1. GaNbCl6 (space group R-3, rhombohedral): r2SCAN meta-GGA ΔE_f -1.32 eV/atom
2. Cu6SnWSe7S (space group R3m): DFT (PBEsol) ΔE_f -0.29 eV/atom